Calculated properties

Crystal, Space group, Method, Bulk modulus K [GPa]
RbYP2O7, P21/c, r2SCAN meta-GGA, 35
Sr2PdZn, R3m, r2SCAN+rVV10, 27